Computed values

[rev-vdW-DF2] HfH(cyclo[CCHCHCHCH])Cp(NH)Cl adsorbed on Hf/N-terminated HfN(100) (remark: some starts fell apart, so it may be short-lived): longest Hf-C bond length within the adsorbate = 2.55 Å, longest C-C bond length within the adsorbate = 1.45 Å, Hf-Cl bond length within the adsorbate = 2.76 Å, Hf-H bond length within the adsorbate = 2.06 Å, Hf-N bond length within the adsorbate = 2.05 Å